According to PBEsol, hexagonal BaCdOPo [P6_3mc, No. 186] (remark: doubtful) has a mean electronic relative permittivity of 7.713 and a long-wavelength refractive index (mean over directions) of 2.777.

At the PET-OMat-S+D3(BJ) (machine-learned potential) level, Sb2Se2Te [R3m] (-1% uniaxial strain along [0001]) (remark: without LO-TO splitting) shows a top optical phonon of 189 cm-1.

According to Stillinger-Weber (force field), rhombohedral Hg5SSe4 [R3m, No. 160] has an elastic constant C44 of 17.82 GPa, a Poisson's ratio (Hill average) of 0.339, a longitudinal speed of sound in a polycrystal of 3.150 km/s, a transverse speed of sound in a polycrystal of 1.556 km/s and an elastic Debye temperature of 172.3 K.

At the PBEsol level, tetragonal VFe2ZnN [P4/mmm, No. 123] (remark: not the ground state) shows a density of states within about 0.2 eV of the Fermi level of 1.037 states/eV per atom, a spin polarisation near the Fermi level of 16.18 % and a largest spin moment on one atom of 0.506 μB.